CuAl2-type Mo2B | r²SCAN+SOC | DOS within ~0.4 eV of EF 0.604 states/eV per atom
NbNiPd (Pmmm), 1 + 1 superlattice | TPSS | DOS within ~0.4 eV of EF 0.717 states/eV per atom
W2Rh4CuNi (P4/nmm), 2/2 SL | r²SCAN | DOS within ~0.4 eV of EF 0.663 states/eV per atom
CrRu2Zn2 (I4/mmm) | r²SCAN | DOS within ~0.4 eV of EF 0.710 states/eV per atom
MnCrS4 (P-3m1), 2 + 2 superlattice | rev-vdW-DF2 | DOS within ~0.4 eV of EF 0.337 states/eV per atom | spin polarization near the Fermi level 59.99 % | highest spin magnetic moment among all atomic sites 1.141 μB
NbSiAs (P4/nmm) | SCAN | DOS within ~0.4 eV of EF 0.214 states/eV per atom
Sc4CoZnGa2 (R-3m) | PBEsol | DOS within ~0.4 eV of EF 0.569 states/eV per atom | spin polarization near the Fermi level 3.61 % | highest spin magnetic moment among all atomic sites 0.884 μB
CrHfCN (Pmma), 2/2 SL | HSE06 | DOS within ~0.4 eV of EF 0.141 states/eV per atom | spin polarization near the Fermi level 25.37 % | highest spin magnetic moment among all atomic sites 2.511 μB
K2TiCl5 (P4/mmm) | r²SCAN | DOS within ~0.4 eV of EF 0.260 states/eV per atom | spin polarization near the Fermi level 99.99 % | highest spin magnetic moment among all atomic sites 0.869 μB
PbSiGe6C2 (Imm2), 1 + 1 superlattice | PBEsol (remark: doubtful) | DOS within ~0.4 eV of EF 0.250 states/eV per atom
A15 Ta3Pt | HSE06 | DOS within ~0.4 eV of EF 0.733 states/eV per atom
ScInTe2 (P-3m1), 3/3 SL | optPBE-vdW | DOS within ~0.4 eV of EF 0.437 states/eV per atom
ordered InSb0.5As0.5 (P4/mmm), 1/1 SL | r²SCAN | DOS within ~0.4 eV of EF 0.536 states/eV per atom
ordered Ba0.5Sr0.5CuSi2 (Amm2), 1/1 SL | SCAN+rVV10 | DOS within ~0.4 eV of EF 0.359 states/eV per atom
CoRhIn4 (Pmmm), 2 + 2 superlattice | PBEsol | DOS within ~0.4 eV of EF 0.581 states/eV per atom
BaSrCaIn2Sb4 (P2_1/m), 2/2 SL | r²SCAN | DOS within ~0.4 eV of EF 0.202 states/eV per atom
Ti2Co4CuRh (P4/mmm), 2/2 SL | LDA | DOS within ~0.4 eV of EF 1.081 states/eV per atom | spin polarization near the Fermi level -10.70 % | highest spin magnetic moment among all atomic sites 0.397 μB
Y2PdAg (Fm-3m) | HSE06 | DOS within ~0.4 eV of EF 0.541 states/eV per atom
ZrSnS2Se2 (Cm) | r²SCAN+D3(BJ) | DOS within ~0.4 eV of EF 0.149 states/eV per atom
TiAg3 (Pmmn) | PBEsol | DOS within ~0.4 eV of EF 0.712 states/eV per atom
TaNbS4 (P-6m2), 1 + 1 superlattice | HISS | DOS within ~0.4 eV of EF 0.564 states/eV per atom
ordered BaAg2ZnSi0.5Ge0.5 (Pmm2), 1/1 SL | HSEsol | DOS within ~0.4 eV of EF 0.274 states/eV per atom
AgAuIn4 (P-3m1), 2 + 2 superlattice | PBEsol | DOS within ~0.4 eV of EF 0.340 states/eV per atom
La2ZrTiGe2 (P-4m2) | PBEsol | DOS within ~0.4 eV of EF 1.241 states/eV per atom
MgCoNiIn (F-43m) | OFR2 | DOS within ~0.4 eV of EF 0.599 states/eV per atom | spin polarization near the Fermi level -13.11 % | highest spin magnetic moment among all atomic sites 0.944 μB
Li2PbPH (Cmcm) | HSE06 | DOS within ~0.4 eV of EF 0.067 states/eV per atom
CoNiCu2 (Imm2) | r²SCAN | DOS within ~0.4 eV of EF 0.664 states/eV per atom | spin polarization near the Fermi level -52.95 % | highest spin magnetic moment among all atomic sites 1.914 μB
LaPdGa2Ge (Imm2) | PBEsol | DOS within ~0.4 eV of EF 0.269 states/eV per atom
Mg4ZnSiAl4 (Pmma), 2/2 SL | r²SCAN | DOS within ~0.4 eV of EF 0.355 states/eV per atom
Ta2WFe (P4/mmm) | TM | DOS within ~0.4 eV of EF 0.696 states/eV per atom | spin polarization near the Fermi level 24.42 % | highest spin magnetic moment among all atomic sites 1.106 μB
Hf2Ta2WRu (Pmm2), 2 + 2 superlattice | AM05 | DOS within ~0.4 eV of EF 0.929 states/eV per atom
Zn3Co (I4/mmm) | AM05 | DOS within ~0.4 eV of EF 0.647 states/eV per atom